A film, in (001) orientation, of BaMg$_2$Au (thickness ≈ 13 Å, indices referred to the ordered cell, In substituted for the outermost Mg) was studied in r2SCAN meta-GGA, where its density of states within about 0.2 eV of the Fermi energy equals 0.690 states/eV per atom.